Relaxed structures from a DFT study of interstitial C at the perfect screw dislocation in Ge (Fd-3m)

They can include metastable forms and reference structures, such as a clean host or a free molecule. Learned potentials proposed many of the starting structures, and made any amorphous part.

The defect in the dipole's cell (CGe576), relaxed in r2SCAN:
577
Lattice="21.2816 -19.7002 2.0054 20.7081 19.7002 -2.014 0 0 16.0607" pbc="T T T"
Ge 30.173 10.243 -1.007
Ge 27.844 9.453 -0.785
Ge 13.862 6.924 -0.673
Ge 13.863 9.388 -0.748
Ge 25.53 6.174 -0.566
Ge 16.187 10.212 -0.592
Ge 23.176 10.284 -0.569
Ge 16.184 12.671 -0.562
Ge 25.488 13.587 -0.611
Ge 18.554 6.14 -0.491
Ge 20.869 6.982 -0.479
Ge 20.857 9.442 -0.526
Ge 23.167 12.747 -0.518
Ge 18.5 13.512 -0.481
Ge 18.588 3.682 -0.343
Ge 18.479 15.97 -0.345
Ge 20.784 16.824 -0.319
Ge 20.698 19.279 -0.075
Ge 14.191 -0.473 0.049
Ge 16.449 0.383 -0.033
Ge 40.778 0.403 -0.023
Ge 27.883 -0.402 0.056
Ge 5.835 0.472 0.082
Ge 25.747 -3.669 0.411
Ge 14.115 -2.938 0.373
Ge 5.713 2.922 0.371
Ge 36.085 3.642 0.403
Ge 33.77 2.806 0.543
Ge 28.065 -2.827 0.576
Ge 30.046 0.566 0.58
Ge 8.046 3.673 0.627
Ge 11.825 -6.299 0.745
Ge 11.835 -3.877 0.667
Ge 8.045 6.153 0.73
Ge 30.465 -6.967 0.872
Ge 31.344 6.966 0.879
Ge 10.359 9.423 1.007
Ge 31.357 9.428 0.951
Ge 9.472 -6.994 1.081
Ge 10.359 6.956 1.088
Ge 32.784 -6.167 1.212
Ge 28.99 6.282 1.224
Ge 12.697 10.195 1.226
Ge 32.794 -3.692 1.318
Ge 28.973 3.866 1.32
Ge 26.68 10.28 1.275
Ge 26.676 12.751 1.339
Ge 7.064 -2.775 1.436
Ge 12.753 2.804 1.403
Ge 15.047 6.119 1.389
Ge 17.361 9.403 1.434
Ge 24.352 9.464 1.417
Ge 15.019 13.483 1.439
Ge 15.07 3.655 1.546
Ge 22.044 6.165 1.535
Ge 17.371 6.945 1.488
Ge 24.362 7.002 1.451
Ge 19.679 10.244 1.48
Ge 19.668 12.703 1.522
Ge 21.982 13.547 1.513
Ge 4.75 -3.643 1.558
Ge 35.123 -2.931 1.586
Ge 26.702 2.913 1.605
Ge 10.756 -0.566 1.675
Ge 19.763 2.857 1.701
Ge 22.071 3.705 1.676
Ge 21.951 16.005 1.658
Ge 35.084 -0.483 1.927
Ge 26.629 0.448 1.948
Ge 17.542 -0.452 2.036
Ge 24.372 -0.401 2.011
Ge 2.278 0.438 1.977
Ge 12.974 0.374 1.965
Ge 19.844 0.403 1.983
Ge 37.37 0.38 2.003
Ge 6.971 -0.34 2.114
Ge 20.03 -16.843 2.265
Ge 22.338 -15.987 2.291
Ge 22.234 -3.7 2.306
Ge 17.594 -2.91 2.279
Ge 22.315 -13.528 2.429
Ge 19.953 -7 2.439
Ge 22.267 -6.157 2.45
Ge 15.287 -3.756 2.383
Ge 24.54 -2.847 2.35
Ge 37.269 2.829 2.354
Ge 4.541 3.741 2.384
Ge 17.66 -12.76 2.475
Ge 24.631 -12.686 2.507
Ge 17.648 -10.301 2.527
Ge 24.631 -10.225 2.542
Ge 19.965 -9.459 2.483
Ge 15.3 -6.214 2.522
Ge 15.342 -13.596 2.57
Ge 26.953 -6.92 2.62
Ge 10.626 -2.893 2.613
Ge 12.984 -9.502 2.734
Ge 26.948 -9.379 2.683
Ge 12.988 -7.049 2.739
Ge 29.306 -3.648 2.698
Ge 32.543 3.663 2.68
Ge 29.291 -6.122 2.814
Ge 9.199 3.009 2.762
Ge 32.543 6.127 2.81
Ge 9.101 0.598 3.047
Ge 30.174 10.266 3.017
Ge 30.034 0.653 3.1
Ge 33.988 -7.053 3.219
Ge 8.299 -6.133 3.16
Ge 11.548 6.118 3.168
Ge 8.315 -3.657 3.28
Ge 31.625 -2.885 3.322
Ge 30.187 3.061 3.265
Ge 11.552 3.646 3.314
Ge 27.835 7.035 3.289
Ge 13.865 9.402 3.29
Ge 27.84 9.489 3.272
Ge 13.872 6.937 3.359
Ge 16.192 10.213 3.427
Ge 23.174 10.275 3.441
Ge 25.486 13.57 3.392
Ge 18.548 6.132 3.522
Ge 25.519 6.202 3.465
Ge 20.866 6.974 3.532
Ge 20.855 9.434 3.486
Ge 16.187 12.669 3.457
Ge 23.165 12.735 3.491
Ge 18.5 13.515 3.541
Ge 36.293 -3.76 3.585
Ge 3.546 -2.839 3.629
Ge 16.264 2.826 3.617
Ge 25.532 3.745 3.598
Ge 38.6 -2.912 3.69
Ge 23.23 2.894 3.714
Ge 18.58 3.672 3.67
Ge 18.478 15.974 3.679
Ge 20.782 16.826 3.705
Ge 38.577 -0.456 3.948
Ge 27.922 -0.333 3.941
Ge 3.368 -0.394 3.98
Ge 20.998 -0.42 4.027
Ge 16.316 0.377 3.992
Ge 23.277 0.441 4
Ge 33.988 0.386 4.002
Ge 40.863 0.404 3.996
Ge 20.7 19.279 3.998
Ge 13.995 -0.487 4.101
Ge 5.629 0.46 4.063
Ge 23.517 -16.809 4.271
Ge 18.87 -16.023 4.316
Ge 18.763 -3.73 4.304
Ge 21.068 -2.876 4.281
Ge 31.778 -0.569 4.263
Ge 18.789 -6.188 4.441
Ge 25.741 -3.64 4.425
Ge 14.114 -2.936 4.388
Ge 5.708 2.923 4.389
Ge 36.081 3.651 4.426
Ge 18.837 -13.563 4.461
Ge 25.805 -13.502 4.518
Ge 21.152 -12.718 4.45
Ge 21.141 -10.257 4.493
Ge 23.46 -9.415 4.535
Ge 16.475 -7.027 4.518
Ge 23.451 -6.953 4.483
Ge 14.167 -12.781 4.626
Ge 16.481 -9.486 4.552
Ge 25.771 -6.107 4.58
Ge 11.78 -3.687 4.644
Ge 28.057 -2.776 4.551
Ge 33.764 2.81 4.571
Ge 28.126 -12.685 4.692
Ge 14.165 -10.327 4.693
Ge 28.127 -10.227 4.706
Ge 11.782 -6.167 4.747
Ge 7.989 3.862 4.683
Ge 7.999 6.283 4.761
Ge 30.464 -6.98 4.887
Ge 31.354 6.963 4.888
Ge 30.456 -9.442 4.961
Ge 10.362 9.436 5.022
Ge 31.357 9.427 4.963
Ge 9.467 -6.967 5.109
Ge 10.354 6.974 5.096
Ge 32.821 -6.294 5.205
Ge 32.838 -3.876 5.262
Ge 29.028 6.194 5.254
Ge 12.691 10.22 5.271
Ge 26.661 10.31 5.307
Ge 7.074 -2.817 5.418
Ge 29.022 3.734 5.359
Ge 15.049 6.099 5.41
Ge 24.343 9.474 5.439
Ge 26.659 12.767 5.369
Ge 12.765 2.764 5.451
Ge 17.372 6.938 5.507
Ge 24.347 7.017 5.476
Ge 17.364 9.4 5.452
Ge 19.684 10.24 5.495
Ge 19.676 12.701 5.537
Ge 15.018 13.482 5.457
Ge 21.993 13.547 5.528
Ge 4.757 -3.667 5.561
Ge 35.116 -2.938 5.585
Ge 26.703 2.935 5.615
Ge 15.081 3.63 5.571
Ge 22.035 6.172 5.555
Ge 9.069 0.552 5.689
Ge 19.755 2.86 5.718
Ge 22.061 3.713 5.699
Ge 21.963 16.007 5.672
Ge 35.195 -0.475 5.913
Ge 26.784 0.488 5.941
Ge 17.544 -0.451 6.01
Ge 6.851 -0.388 5.976
Ge 24.485 -0.382 6.023
Ge 19.831 0.406 5.986
Ge 37.452 0.377 5.999
Ge 12.856 0.328 6.129
Ge 2.291 0.436 6.062
Ge 20.053 -16.842 6.283
Ge 22.356 -15.992 6.306
Ge 22.246 -3.685 6.325
Ge 17.588 -2.907 6.286
Ge 22.329 -13.532 6.446
Ge 15.284 -3.757 6.403
Ge 24.556 -2.83 6.375
Ge 37.287 2.82 6.357
Ge 4.539 3.742 6.401
Ge 17.662 -12.751 6.494
Ge 24.643 -12.688 6.524
Ge 17.653 -10.292 6.545
Ge 19.971 -9.45 6.502
Ge 19.961 -6.991 6.459
Ge 15.302 -6.215 6.53
Ge 22.277 -6.145 6.468
Ge 15.345 -13.589 6.594
Ge 24.633 -10.229 6.557
Ge 26.949 -6.948 6.626
Ge 9.2 2.877 6.629
Ge 12.98 -9.492 6.72
Ge 26.958 -9.413 6.69
Ge 12.98 -7.032 6.705
Ge 29.261 -3.655 6.679
Ge 32.52 3.645 6.699
Ge 29.271 -6.127 6.818
Ge 10.628 -3.02 6.777
Ge 31.759 -0.637 6.838
Ge 32.53 6.118 6.827
Ge 30.172 10.256 7.03
Ge 10.725 -0.61 7.061
Ge 8.278 -6.126 7.188
Ge 31.622 -3.031 7.174
Ge 11.527 6.116 7.174
Ge 33.975 -7.022 7.282
Ge 8.276 -3.657 7.33
Ge 30.204 2.905 7.337
Ge 11.511 3.64 7.296
Ge 27.837 7.027 7.278
Ge 13.866 9.38 7.302
Ge 27.84 9.478 7.272
Ge 13.864 6.918 7.369
Ge 16.188 10.21 7.442
Ge 25.49 13.587 7.426
Ge 18.555 6.14 7.543
Ge 25.52 6.206 7.474
Ge 20.858 9.442 7.507
Ge 23.177 10.285 7.465
Ge 16.186 12.671 7.473
Ge 23.168 12.746 7.515
Ge 36.289 -3.766 7.582
Ge 3.569 -2.845 7.636
Ge 16.283 2.83 7.647
Ge 25.536 3.754 7.618
Ge 20.87 6.983 7.556
Ge 18.502 13.509 7.553
Ge 38.587 -2.91 7.711
Ge 23.235 2.894 7.726
Ge 18.589 3.682 7.693
Ge 18.475 15.967 7.689
Ge 20.781 16.822 7.715
Ge 33.847 0.308 7.855
Ge 38.508 -0.459 8.01
Ge 3.521 -0.395 8.011
Ge 20.999 -0.416 8.034
Ge 16.45 0.384 8.003
Ge 23.307 0.439 7.998
Ge 40.796 0.402 8.038
Ge 20.706 19.277 7.976
Ge 14.192 -0.471 8.082
Ge 27.836 -0.359 8.054
Ge 5.838 0.472 8.116
Ge 30.082 0.544 8.101
Ge 23.513 -16.805 8.304
Ge 18.879 -16.019 8.326
Ge 18.758 -3.721 8.317
Ge 21.065 -2.872 8.295
Ge 25.751 -3.653 8.44
Ge 14.116 -2.936 8.406
Ge 5.714 2.922 8.403
Ge 36.074 3.618 8.421
Ge 18.843 -13.562 8.472
Ge 25.809 -13.499 8.545
Ge 21.156 -12.717 8.461
Ge 21.146 -10.258 8.507
Ge 23.463 -9.414 8.549
Ge 16.468 -7.027 8.535
Ge 23.455 -6.954 8.499
Ge 18.783 -6.182 8.455
Ge 33.764 2.746 8.539
Ge 14.153 -12.771 8.641
Ge 16.475 -9.487 8.568
Ge 25.775 -6.114 8.591
Ge 28.063 -2.788 8.585
Ge 14.148 -10.304 8.705
Ge 11.837 -3.874 8.699
Ge 8.047 3.675 8.658
Ge 28.121 -12.661 8.761
Ge 28.125 -10.206 8.752
Ge 11.827 -6.294 8.778
Ge 8.045 6.156 8.761
Ge 30.459 -6.963 8.895
Ge 31.353 6.968 8.906
Ge 30.46 -9.431 8.978
Ge 10.357 9.43 9.036
Ge 31.358 9.429 8.981
Ge 9.473 -6.984 9.115
Ge 10.359 6.961 9.118
Ge 32.772 -6.161 9.238
Ge 32.775 -3.683 9.291
Ge 29.018 3.802 9.343
Ge 29.017 6.235 9.258
Ge 12.687 10.22 9.263
Ge 26.679 10.285 9.326
Ge 12.753 2.803 9.435
Ge 15.049 6.116 9.425
Ge 26.676 12.755 9.383
Ge 7.065 -2.775 9.469
Ge 17.371 6.946 9.521
Ge 24.358 7.012 9.496
Ge 17.361 9.406 9.468
Ge 24.35 9.471 9.457
Ge 19.679 10.245 9.513
Ge 15.01 13.491 9.468
Ge 21.983 13.545 9.546
Ge 4.751 -3.644 9.593
Ge 35.108 -2.949 9.581
Ge 26.718 2.928 9.617
Ge 15.071 3.652 9.581
Ge 22.043 6.168 9.573
Ge 19.669 12.703 9.555
Ge 10.756 -0.566 9.705
Ge 19.765 2.858 9.738
Ge 22.073 3.708 9.718
Ge 21.95 16.003 9.69
Ge 34.924 -0.515 9.909
Ge 2.284 0.438 10.018
Ge 12.972 0.374 9.995
Ge 19.845 0.404 10.026
Ge 37.253 0.356 10.022
Ge 17.543 -0.451 10.073
Ge 24.461 -0.379 10.059
Ge 6.975 -0.34 10.146
Ge 26.746 0.493 10.051
Ge 20.034 -16.842 10.307
Ge 22.342 -15.983 10.329
Ge 22.241 -3.69 10.336
Ge 17.596 -2.909 10.312
Ge 15.288 -3.755 10.415
Ge 24.548 -2.833 10.38
Ge 37.232 2.802 10.386
Ge 4.543 3.744 10.416
Ge 22.32 -13.522 10.464
Ge 17.655 -12.767 10.504
Ge 24.637 -12.676 10.54
Ge 19.966 -9.459 10.514
Ge 19.958 -6.997 10.47
Ge 22.274 -6.15 10.481
Ge 15.335 -13.612 10.594
Ge 17.648 -10.305 10.557
Ge 24.641 -10.211 10.574
Ge 26.975 -6.887 10.646
Ge 15.301 -6.213 10.554
Ge 10.626 -2.892 10.645
Ge 30.397 0.432 10.647
Ge 26.962 -9.355 10.711
Ge 29.34 -3.563 10.707
Ge 32.561 3.646 10.666
Ge 12.985 -9.501 10.766
Ge 12.989 -7.049 10.772
Ge 29.319 -6.062 10.831
Ge 9.2 3.011 10.792
Ge 32.548 6.11 10.83
Ge 30.177 10.257 11.049
Ge 9.104 0.6 11.078
Ge 8.3 -6.131 11.195
Ge 30.272 2.85 11.207
Ge 11.547 6.122 11.197
Ge 33.968 -7.019 11.257
Ge 8.316 -3.656 11.314
Ge 31.672 -2.659 11.265
Ge 11.552 3.65 11.344
Ge 27.857 6.987 11.323
Ge 13.86 9.413 11.317
Ge 27.852 9.457 11.306
Ge 13.869 6.944 11.388
Ge 25.484 13.576 11.427
Ge 25.527 6.193 11.498
Ge 20.854 9.436 11.519
Ge 16.187 10.221 11.457
Ge 23.172 10.276 11.478
Ge 16.179 12.68 11.488
Ge 23.165 12.737 11.526
Ge 36.27 -3.752 11.604
Ge 16.264 2.822 11.649
Ge 25.555 3.736 11.626
Ge 18.546 6.133 11.554
Ge 20.863 6.977 11.566
Ge 18.496 13.517 11.569
Ge 38.58 -2.913 11.716
Ge 3.545 -2.838 11.66
C 31.764 -0.635 11.684
Ge 23.248 2.889 11.746
Ge 18.578 3.673 11.702
Ge 18.467 15.977 11.704
Ge 20.774 16.826 11.732
Ge 33.596 0.199 11.946
Ge 38.506 -0.457 11.964
Ge 3.378 -0.393 12.013
Ge 28.235 -0.365 12.001
Ge 16.31 0.375 12.023
Ge 23.312 0.434 12.032
Ge 40.814 0.398 12.02
Ge 20.688 19.28 12.011
Ge 13.99 -0.488 12.131
Ge 21.022 -0.422 12.058
Ge 5.636 0.461 12.095
Ge 23.52 -16.807 12.306
Ge 18.842 -16.039 12.349
Ge 18.766 -3.731 12.336
Ge 21.072 -2.878 12.314
Ge 25.742 -3.65 12.443
Ge 14.112 -2.938 12.419
Ge 5.712 2.925 12.419
Ge 18.821 -13.579 12.492
Ge 25.809 -13.497 12.549
Ge 21.14 -12.727 12.482
Ge 21.136 -10.265 12.524
Ge 16.475 -7.032 12.549
Ge 23.452 -6.958 12.514
Ge 18.789 -6.19 12.471
Ge 35.99 3.561 12.456
Ge 16.478 -9.493 12.582
Ge 23.456 -9.42 12.565
Ge 25.773 -6.112 12.61
Ge 28.07 -2.809 12.603
Ge 33.637 2.686 12.592
Ge 14.165 -12.794 12.65
Ge 28.13 -12.675 12.722
Ge 14.165 -10.338 12.722
Ge 28.133 -10.214 12.735
Ge 11.78 -3.69 12.675
Ge 7.991 3.866 12.713
Ge 11.781 -6.171 12.779
Ge 8.001 6.288 12.789
Ge 30.461 -6.952 12.909
Ge 31.356 6.927 12.912
Ge 30.46 -9.42 12.985
Ge 10.36 9.448 13.047
Ge 31.354 9.4 12.991
Ge 9.467 -6.974 13.141
Ge 10.355 6.983 13.123
Ge 32.787 -6.174 13.211
Ge 32.806 -3.714 13.271
Ge 30.604 -0.64 13.322
Ge 29.059 6.071 13.262
Ge 12.682 10.256 13.282
Ge 26.663 10.303 13.327
Ge 7.074 -2.816 13.449
Ge 29.088 3.556 13.368
Ge 15.048 6.099 13.435
Ge 26.66 12.762 13.395
Ge 12.764 2.764 13.481
Ge 17.369 6.94 13.536
Ge 24.352 7.006 13.507
Ge 17.361 9.403 13.479
Ge 24.346 9.466 13.47
Ge 19.681 10.244 13.525
Ge 15.01 13.495 13.489
Ge 4.756 -3.663 13.593
Ge 35.115 -2.93 13.628
Ge 26.73 2.876 13.626
Ge 15.079 3.63 13.598
Ge 22.036 6.169 13.583
Ge 19.673 12.705 13.565
Ge 21.99 13.55 13.557
Ge 9.072 0.554 13.719
Ge 19.757 2.858 13.745
Ge 22.065 3.71 13.722
Ge 21.96 16.01 13.698
Ge 35.019 -0.475 13.882
Ge 17.541 -0.455 14.033
Ge 6.856 -0.386 14.008
Ge 24.54 -0.402 14.043
Ge 19.828 0.402 14.003
Ge 26.882 0.425 13.952
Ge 37.326 0.368 13.992
Ge 2.282 0.436 14.082
Ge 12.853 0.328 14.159
Ge 20.037 -16.848 14.311
Ge 22.345 -15.997 14.335
Ge 17.587 -2.911 14.316
Ge 15.282 -3.762 14.432
Ge 22.246 -3.697 14.356
Ge 24.56 -2.849 14.401
Ge 37.252 2.81 14.383
Ge 4.538 3.741 14.428
Ge 22.323 -13.537 14.474
Ge 17.626 -12.791 14.524
Ge 19.955 -9.469 14.532
Ge 19.953 -7.006 14.489
Ge 22.271 -6.157 14.498
Ge 15.297 -13.654 14.622
Ge 24.638 -12.692 14.553
Ge 17.634 -10.321 14.574
Ge 24.631 -10.233 14.587
Ge 15.298 -6.222 14.56
Ge 12.976 -9.507 14.749
Ge 26.957 -9.414 14.721
Ge 12.977 -7.044 14.735
Ge 26.949 -6.948 14.659
Ge 29.269 -3.664 14.724
Ge 9.201 2.88 14.658
Ge 32.476 3.602 14.748
Ge 10.627 -3.02 14.807
Ge 29.276 -6.133 14.86
Ge 32.514 6.087 14.865
Ge 10.725 -0.61 15.093
Ge 8.279 -6.129 15.217
Ge 11.527 6.119 15.201
Ge 33.957 -6.973 15.281
Ge 31.614 -2.974 15.262
Ge 11.512 3.644 15.325
Ge 27.847 6.993 15.265
Ge 8.276 -3.659 15.36
Ge 31.812 -0.51 15.445
Ge 30.19 2.821 15.478
Ge 36.283 -3.751 15.629
Ge 25.552 3.712 15.633
Ge 38.584 -2.907 15.74
Ge 3.566 -2.841 15.664
Ge 16.282 2.83 15.673
Ge 23.237 2.884 15.745
Ge 38.481 -0.454 15.989
Ge 3.517 -0.392 16.033
Ge 20.99 -0.425 16.043
Ge 23.296 0.427 15.992
Ge 33.99 0.385 16.006
Ge 23.512 -16.806 16.329
Ge 18.755 -3.728 16.346
Ge 21.062 -2.88 16.322
Ge 18.854 -16.031 16.351
Ge 18.829 -13.573 16.5
Ge 21.145 -12.727 16.488
Ge 21.138 -10.268 16.536
Ge 23.447 -6.965 16.53
Ge 18.778 -6.19 16.484
Ge 25.808 -13.5 16.573
Ge 16.467 -9.499 16.598
Ge 23.456 -9.424 16.578
Ge 16.463 -7.036 16.564
Ge 25.767 -6.129 16.624
Ge 14.137 -12.796 16.674
Ge 14.14 -10.322 16.735
Ge 28.122 -12.662 16.79
Ge 28.125 -10.207 16.783
Ge 30.463 -9.433 17.011
